First-principles data

[DFT-r2SCAN] corundum (Al2O3), vanadium-on-aluminum substitution, minimum-energy configuration at every charge state (remark: not checked against measurements): relaxation volume (charge 0) = 4.4 Å³